According to GGA-PBE, Ga₅P₄As in R3m has a ΔE_f of -0.40 eV atom⁻¹.
At the DFT-LDA level, PdPtCo₂O₄ in C2/m shows a ΔE_f of -1.17 eV atom⁻¹.
According to MACE-MPA-0 (machine-learned potential), SnSi7 in Pm has a ΔE_f of 0.06 eV atom⁻¹.
According to WC, CdZnGeO4 in Imma has a ΔE_f of -1.42 eV atom⁻¹.
At the r²SCAN level, CuZnNI in R3m shows a ΔE_f of 0.38 eV atom⁻¹.
At the GGA-PBEsol level, Mg3SeTe2 in P3m1 shows a ΔE_f of -0.94 eV atom⁻¹.
According to GGA-PBE, MgNb₃ in Fm-3m (remark: doubtful: it includes the strain energy of another functional's geometry) has a ΔE_f of 0.29 eV atom⁻¹.
At the r²SCAN level, VNbO₄ in Cmmm (remark: doubtful: it includes the strain energy of another functional's geometry) shows a ΔE_f of -2.76 eV atom⁻¹.
At the GGA-PBE level, YFeCu in Imma shows a ΔE_f of -0.05 eV atom⁻¹.
According to GGA-PBEsol, BaSrZr₂O₆ in I-42m has a ΔE_f of -3.37 eV atom⁻¹.
According to GGA-PBEsol, RuCo2IrSi8 in Pmmm has a ΔE_f of -0.51 eV atom⁻¹.
According to PBE+U, EuGeN₂ in Cmce has a ΔE_f of -0.68 eV atom⁻¹.
According to GGA-PBE, HfW₃O₈ in C2/m has a ΔE_f of -2.13 eV atom⁻¹.
At the GGA-PBE level, CoAg in Pm-3m shows a ΔE_f of 0.55 eV atom⁻¹.
According to TPSS, MnFePtPd in Pmmm (remark: not the ground state; doubtful: it includes the strain energy of another functional's geometry) has a ΔE_f of -0.16 eV atom⁻¹.
According to GGA-PBE, InBBi2 in R3m has a ΔE_f of 0.55 eV atom⁻¹.
At the GGA-PBEsol level, InAgO in Cmme (remark: doubtful: it includes the strain energy of another functional's geometry) shows a ΔE_f of -0.28 eV atom⁻¹.
At the MACE-MPA-0 (machine-learned potential) level, Co₂RuCu in P-6m2 shows a ΔE_f of 0.20 eV atom⁻¹.
At the GGA-PBE level, In₂GaAlSb₄ in Pm shows a ΔE_f of -0.12 eV atom⁻¹.
At the PET-OMat-S (machine-learned potential) level, Sc₃AuN in Pm-3m shows a ΔE_f of -1.18 eV atom⁻¹.
At the GGA-PBEsol level, Ta₄GaTe₄Se₄ in F-43m shows a ΔE_f of -0.59 eV atom⁻¹.
According to GGA-PBEsol, Ge2In2STe4 in Cm has a ΔE_f of -0.15 eV atom⁻¹.
At the GGA-PBEsol level, TiTa₂NbO₈ in C2/m (remark: doubtful: it includes the strain energy of another functional's geometry) shows a ΔE_f of -2.80 eV atom⁻¹.
Experiment gives Na2TiO3 (phase not stated) a formation enthalpy of -1591.2 kJ/mol (298 K). At the GGA-PBE level, Na₂TiO₃ in Immm (remark: doubtful: it includes the strain energy of another functional's geometry) shows a ΔE_f of -2.27 eV atom⁻¹.
According to GGA-PBEsol, InAuO in P4/mmm has a ΔE_f of 0.01 eV atom⁻¹.
At the DFT-LDA level, InBNP in P-6m2 shows a ΔE_f of 0.29 eV atom⁻¹.
At the revTPSS level, Hf₃TiO₈ in I-42m (remark: doubtful: it includes the strain energy of another functional's geometry) shows a ΔE_f of -3.38 eV atom⁻¹.
According to GGA-PBEsol, Ti₄MoCAs₄ in P3m1 has a ΔE_f of -0.58 eV atom⁻¹.
At the GGA-PBEsol level, KSn₂AsBr₂ in P-6m2 shows a ΔE_f of -0.78 eV atom⁻¹.
At the rev-vdW-DF2 level, Ti₂PtS₂Se₄ in P3m1 shows a ΔE_f of -0.95 eV atom⁻¹.
According to revPBE, YInGa2O6 in R32 (remark: doubtful: it includes the strain energy of another functional's geometry) has a ΔE_f of -1.90 eV atom⁻¹.
At the PET-OMat-S (machine-learned potential) level, Ta₅VC₆ in C2/m shows a ΔE_f of -0.60 eV atom⁻¹.